Compound; Symmetry; Case; Theory; Remark; Result
non-crystalline In-Ga oxide of metal composition In:Ga = 1:1; -; "O atom (bonded to 3 In; 3.33 Å from the defect) at an O vacancy holding two H (charge +2; as one H on metal and a hydroxyl; the missing O was bonded to 2 In and 1 Ga; nearest metals Ga at 1.8 Å, In at 2.3 Å, In at 2.9 Å, In at 3.7 Å and Ga at 3.7 Å)"; LAK on r²SCAN geometries; "such values missed their lab check; a learned potential made the glass"; ¹⁷O quadrupole coupling constant (C_Q) 5.33 MHz
step H₂O* → OH* + H* on hfac-precovered Ru(0001) (1.3 hfac/nm²); -; 1.59 nm² cell, hfac: hexafluoroacetylacetonate; r²SCAN+rVV10//rev-vdW-DF2; "the same calculation in rev-vdW-DF2 missed its lab check on clean surfaces' barriers; the barrier may be too high, as the path starts above the reactants' lowest state"; "forward activation barrier from the adsorbed reactant 1.44 eV; E_a,rev (from separately adsorbed products) 1.58 eV"
alpha-Al2O3; R-3c; Hf on Al's site next to La on Al's site, charge +2, spin 1/2, about C1 symmetry; r²SCAN on HSE06 geometries; -; "total net spin on aluminum atoms -0.01 electrons; total net spin on hafnium atoms 0.00 electrons; total net spin on lanthanum atoms 0.04 electrons; total net spin on oxygen atoms 0.98 electrons"
initially bare rutile SnO2(110), after adsorbing 9.3 H per nm²; -; 1.29 nm² cell; rev-vdW-DF2//r²SCAN+rVV10; "a rebuilt layer, which a real surface needn't reach; sensitive to the slab's thickness"; change in the vacuum level from the unmodified surface, with potentials aligned deep in the slab -2.47 eV
(101)-oriented alpha-cristobalite SiO₂ with 4.9 Q3 Si-OH surface sites per nm²; -; band of the symmetric C-H stretch of CH3 bonded to Si (3 modes per cell) at the reacting site before the step O-SiMe3* + AlMe3 → O-AlMe2* + SiMe4 (earlier: SiMe3(NMe2) binds at O-H and loses NMe2 as HNMe2), cell area 1.6 nm²; DFT-PBEsol; not checked against measurements; IR intensity per cell with the field normal to the surface 1.6 km/mol
adsorbate-free AlAs(110); -; "reaction GaCl3(g) → GaCl2* + Cl* (dissociative adsorption; GaCl2 goes to the As atom and Cl to the Al atom) at two bonded surface atoms (bare Al and bare As), 1.36 nm² supercell"; HSE06-D3(BJ)//r²SCAN+rVV10; "its k-points omit Γ, so the gap may be too wide; the saddle may be that of another motion"; calculated thin-slab band gap including surface states at the transition state 2.27 eV
Al₈As₇Sb; F4̄3m, #216; phosphorus dopant on an aluminum site, ordered alloy, 16e Wyckoff site, mixed As3Sb1 coordination shell, average bond length 2.49 Å; DD-RSH-CAM; -; "no-phonon line energy for electron trapping by the defect in charge state +2 1.03 eV; Franck-Condon shift d_FC for capture of an electron by a center of charge +2 0.22 eV; mean phonon energy ħω for electron capture at q = +2 31 meV; S (Huang–Rhys, lower bound) for e⁻ capture at q = +2 7.1; classical barrier for nonradiative electron capture in the +2 charge state 0.75 eV; luminescence band maximum for radiative capture of an electron by the defect with charge +2 0.81 eV"
bare WC(0001), ending in W; -; ordered monolayer of the phosphonic acid C18H39O3P (R-PO(OH)2 → RPO3H* + ½ H2, R = octadecyl), packing density 4.55 molecules/nm², 1 per supercell; optB88-vdW on rev-vdW-DF2 geometries; "not checked against measurements; noisy by about 0.05 eV"; work function of the bare surface 5.07 eV